First-principles data

Crystal, Functional, Remark, Electron barrier [eV], Hole barrier [eV]
PdSn on InAlAs2(110), r2SCAN with HSE06 band edges, this method failed its lab check, 0.88, 0.48
TaN(10-10) (P-6m2) contact on tetragonal AgGaS2(101), r2SCAN+rVV10 with HSE06 band edges, this method failed a lab check: a barrier's change between two metals on one substrate, 1.78, 0.50